Simulation summary

r²SCAN gives anti-post-perovskite V3PN a G-modulus of 120 GPa and a Young's modulus E of 311 GPa.